DFT (r2SCAN) predicts that tetragonal Cu1 La2 Mg1 [P4/mmm, tetragonal] has a reflectance (450 nm) of 60 %, a reflectance (550 nm) of 57 %, a reflectance (633 nm) of 60 % and a reflectance (650 nm) of 60 %.
DFT (r2SCAN) predicts that Ir2Zn3Al8 [Cmmm] has a reflectance (450 nm) of 55 %, a reflectance (550 nm) of 49 %, a reflectance (633 nm) of 48 % and a reflectance (650 nm) of 50 %.
DFT (r2SCAN) predicts that orthorhombic La3 Pd1 Pt3 [Imm2, orthorhombic] has a reflectance (450 nm) of 49 %, a reflectance (550 nm) of 46 %, a reflectance (633 nm) of 44 % and a reflectance (650 nm) of 44 %.
DFT (r2SCAN) predicts that orthorhombic Ga1 La1 Pt4 [Cmmm, orthorhombic] has a reflectance (450 nm) of 55 %, a reflectance (550 nm) of 58 %, a reflectance (633 nm) of 59 % and a reflectance (650 nm) of 59 %.
DFT (r2SCAN) predicts that Cu2MnGaS4 [I-42m] has a reflectance (450 nm) of 23 %, a reflectance (550 nm) of 17 %, a reflectance (633 nm) of 13 % and a reflectance (650 nm) of 13 %.
DFT (r2SCAN) predicts that Y5Cu4Al [P4/mmm] has a reflectance (450 nm) of 41 %, a reflectance (550 nm) of 46 %, a reflectance (633 nm) of 48 % and a reflectance (650 nm) of 48 %.
r2SCAN+rVV10 predicts that orthorhombic Ag2 Ba1 Ge1 Te4 [I222, orthorhombic] has a reflectance (450 nm) of 34 %, a reflectance (550 nm) of 37 %, a reflectance (633 nm) of 33 % and a reflectance (650 nm) of 33 %.
DFT (r2SCAN) predicts that orthorhombic P1 Pd8 Sr2 [Amm2, orthorhombic] has a reflectance (450 nm) of 55 %, a reflectance (550 nm) of 58 %, a reflectance (633 nm) of 57 % and a reflectance (650 nm) of 57 %.
DFT (r2SCAN) predicts that orthorhombic Hf3 Ir4 Sc1 [Pmmm, orthorhombic] has a reflectance (450 nm) of 45 %, a reflectance (550 nm) of 46 %, a reflectance (633 nm) of 54 % and a reflectance (650 nm) of 54 %.
DFT (r2SCAN) gives Sc5HfNi6 [Immm] a reflectance (450 nm) of 36 %, a reflectance (550 nm) of 33 %, a reflectance (633 nm) of 36 % and a reflectance (650 nm) of 38 %.
DFT (r2SCAN) predicts that hexagonal Pd2 Sc1 Zn3 [P6/mmm, hexagonal] has a reflectance (450 nm) of 46 %, a reflectance (550 nm) of 43 %, a reflectance (633 nm) of 58 % and a reflectance (650 nm) of 59 %.
DFT (r2SCAN) predicts that Zr6In5Sn [Immm] has a reflectance (450 nm) of 46 %, a reflectance (550 nm) of 46 %, a reflectance (633 nm) of 49 % and a reflectance (650 nm) of 50 %.
DFT (r2SCAN) gives orthorhombic Fe2 Ga1 Sc1 [Pmma, orthorhombic] a reflectance (450 nm) of 51 %, a reflectance (550 nm) of 53 %, a reflectance (633 nm) of 55 % and a reflectance (650 nm) of 56 %.
DFT (r2SCAN) gives cubic Ga1 In2 Sn1 [Fm-3m, cubic] a reflectance (450 nm) of 91 %, a reflectance (550 nm) of 90 %, a reflectance (633 nm) of 90 % and a reflectance (650 nm) of 89 %.
DFT (r2SCAN) predicts that orthorhombic Ag5 Pd1 Zn6 [Immm, orthorhombic] has a reflectance (450 nm) of 43 %, a reflectance (550 nm) of 86 %, a reflectance (633 nm) of 94 % and a reflectance (650 nm) of 94 %.
DFT (r2SCAN) predicts that MgPt2In [Pmm2] has a reflectance (450 nm) of 53 %, a reflectance (550 nm) of 61 %, a reflectance (633 nm) of 61 % and a reflectance (650 nm) of 61 %.
DFT (r2SCAN) gives Nb2RuAu [P4/mmm] a reflectance (450 nm) of 57 %, a reflectance (550 nm) of 63 %, a reflectance (633 nm) of 64 % and a reflectance (650 nm) of 63 %.
DFT (r2SCAN) predicts that tetragonal Co1 In5 Zr1 [P4/mmm, tetragonal] has a reflectance (450 nm) of 58 %, a reflectance (550 nm) of 56 %, a reflectance (633 nm) of 50 % and a reflectance (650 nm) of 50 %.
DFT (r2SCAN) gives CaMg9Zn3 [C2/m] a reflectance (450 nm) of 81 %, a reflectance (550 nm) of 81 %, a reflectance (633 nm) of 81 % and a reflectance (650 nm) of 81 %.
DFT (r2SCAN) gives tetragonal As3 Ca2 Cu1 Pd4 [P-4m2, tetragonal] a reflectance (450 nm) of 47 %, a reflectance (550 nm) of 51 %, a reflectance (633 nm) of 51 % and a reflectance (650 nm) of 50 %.
DFT (r2SCAN) predicts that Sc2Pd3Si2 [Pbam] has a reflectance (450 nm) of 46 %, a reflectance (550 nm) of 49 %, a reflectance (633 nm) of 52 % and a reflectance (650 nm) of 53 %.
DFT (r2SCAN) predicts that tetragonal Ga1 Ni3 Si4 Y2 [P-4m2, tetragonal] has a reflectance (450 nm) of 47 %, a reflectance (550 nm) of 49 %, a reflectance (633 nm) of 46 % and a reflectance (650 nm) of 45 %.
DFT (r2SCAN) gives TaNb14Al [P4/mmm] a reflectance (450 nm) of 53 %, a reflectance (550 nm) of 56 %, a reflectance (633 nm) of 66 % and a reflectance (650 nm) of 68 %.
DFT (r2SCAN) predicts that cubic Ca4 Cu1 In12 [Im-3m, cubic] has a reflectance (450 nm) of 75 %, a reflectance (550 nm) of 80 %, a reflectance (633 nm) of 80 % and a reflectance (650 nm) of 80 %.